Computed values

- β-Si₃N₄ (0001) facet functionalized with OH at 6.0/nm² and NH at 6.0/nm², O atom (bonded to N and Si of the surface; accepting an H bond from O) of adsorbed atomic O, adsorbed at a surface density of 0.67 × 10¹⁴ per cm²: r2SCAN ΔSCF on r2SCAN+rVV10 geometries (remark: not checked against measurements; the surface is metastable, as it has a lower form; a bond of the surface opens) O 1s BE shift, initial-state part (reference: O bonded to 2 H in gas-phase H₂O) 2.02 eV
- Si0.5Ge0.5(100)-(2×1), with one Cl on each dimer atom, O atom (in O3Ru; bonded to Ru) of reacted RuO4 (split into O2Ru (on Ge and Si), O (on Ge and Si) and O (on Si)), coverage 0.82 per nm²: r2SCAN ΔSCF on r2SCAN+rVV10 geometries (remark: not checked against measurements; one random arrangement of the alloy; other products may be lower) initial-state term of ΔEB(O 1s) relative to O attached to Ru in RuO₄ gas -0.40 eV
- bare Pd(111), O atom (bonded to C; O-C 1.14 Å; one of 3 alike) of intact adsorbed Mo(CO)6, coverage 0.95 per nm²: r2SCAN ΔSCF on r2SCAN+rVV10 geometries (remark: not checked against measurements; at best metastable, as a reacted form is lower) initial-state part of the O 1s shift (relative to O bonded to C in gaseous hexacarbonylmolybdenum, after adding the adsorbate-free surface's work function) 0.05 eV
- NH-terminated TiN(111) (1 ML of NH on the sites of the next N layer), O atom (in C4H10AlO; bonded to C and Al; accepting an H bond from N) of the adsorbed product of the step N-H* + AlMe2(OiPr) → N-AlMe(OiPr)* + CH4, adsorbed at a surface density of 1.08 × 10¹⁴ per cm²: r2SCAN ΔSCF on r2SCAN+rVV10 geometries (remark: not checked against measurements; an idealized termination; the product may have lower forms) initial-state part of the O 1s shift (relative to O bonded to C and Al in gaseous AlMe2(OiPr), after adding the adsorbate-free surface's work function) -1.26 eV
- In₂O₃(111) (bixbyite, hydroxylated, bridging OH: 3.4 nm⁻²), O atom (in C2H6InO3; bonded to H and O; donating an H bond to O) of the adsorbed product of the step O-InMe2* + O3 → O-InMe(CH2-OOOH)* (earlier: InMe3 binds at O-H and loses Me as CH4), adsorbed at a surface density of 0.56 × 10¹⁴ per cm²: r2SCAN ΔSCF on r2SCAN+rVV10 geometries (remark: not checked against measurements; the product may have lower forms) O 1s initial-state shift vs O bound to O in gaseous O₃ -1.48 eV
- amorphous HfO₂ with 6.7 F atoms/nm², surface O atom (bonded to Hf, and to Mo of the adsorbate; 2.5 Å below the adsorbate-free surface's top heavy atom) beside intact adsorbed MoF6, adsorbed at a surface density of 0.84 × 10¹⁴ per cm²: r2SCAN ΔSCF on r2SCAN+rVV10 geometries (remark: its lab check passed, but had no case like this; one small patch, and a learned potential made the glass; the surface is metastable, as it has a lower form; a bond of the surface opens) initial-state term of ΔEB(O 1s) relative to the substrate line 1.48 eV
- OH-terminated α-cristobalite SiO₂(101) bearing 4.9 single Si–OH groups per square nanometer, O atom (in CH3O3Zn; bonded to O and Zn; accepting an H bond from O) of the adsorbed product of the step O-ZnMe* + O3 → O-Zn(OOOMe)* (earlier: ZnMe2 binds at O-H and loses Me as CH4), adsorbed at a surface density of 0.61 × 10¹⁴ per cm²: r2SCAN ΔSCF on r2SCAN+rVV10 geometries (remark: not checked against measurements; the product may have lower forms) O 1s initial-state shift vs O bound to O in gaseous O₃ -2.05 eV
- cubic scandium(III) oxide (Ia3̄, cubic), Mg–Mg defect pair (MgSc–MgSc), charge 0, on the Sc site with 6 O at 2.08 to 2.16 Å and the Sc site with 6 O at 2.12 Å, atom: O with 1 O at 1.53 Å, 2 Mg at 2.04 to 2.34 Å and 1 Sc at 2.29 Å, 2.0 Å from the defect: r2SCAN ΔSCF (remark: such values missed their lab check) O 1s initial-state CLS vs. defect-free bulk 2.13 eV